Computed values

| Formula | Symmetry | System | Functional | Share of the heat-carrying phonons' scattering that is by four-phonon collisions at 600 K by the Boltzmann equation in r2SCAN+U [%] | Free path beyond which half of the heat is carried at 600 K by the Boltzmann equation in r2SCAN+U [nm] |
|---|---|---|---|---|---|
| LaCr3O6 | C2/m | temperature: 600 | r²SCAN+U | 6.5 | 11.0 |
| V2SiO5 | Fddd | temperature: 600 | r²SCAN+U | 13.1 | 7.6 |
| CmVO4 | P21/c | temperature: 600 | r²SCAN+U | 16.8 | 5.1 |